Computed values

Pb6S5Se (space group C2/m), +0.8% uniaxial strain along [100] by SevenNet-l3i5 (machine-learned potential) → strain energy 0.276 meV/atom, axial stress under uniaxial loading (tensile positive) 0.398 GPa
NdNi4Sn2 (space group I4/mcm, #140) by PBE → unit-cell edge length a 7.691 Å, cell parameter along the c axis 7.939 Å
wolframite-type ScTaO4 (space group P2/c, #13), -1.2% uniaxial strain parallel to [010] by PBEsol → strain energy 0.990 meV/atom, axial stress under uniaxial loading (tensile positive) -1.960 GPa
TiPtS2Se2 (space group P-3m1, #164) by rVV10 → mean atomic volume 21.2 Å³ per atom
MnAl12 (space group Im-3, #204) by PBEsol → electronic density of states near the Fermi level (within about 0.4 eV) 0.297 states/eV per atom
BeHg3Te4 (space group P-4m2, #115) by SevenNet-0 (machine-learned potential) (remark: without LO-TO splitting) → maximum zone-center phonon frequency (no LO-TO splitting) 416 cm^-1
Li2ThBi2 (space group P-3m1) by DD-r2SCANH → calculated lowest direct band-gap energy E_dir 1.517 eV
MgGeO3 (space group P2_1/m, #11), at 3 GPa by HSE06+D3 → longest O–neighbour distance in the first coordination sphere 1.772 Å, ΔV/V_0 -5.389 %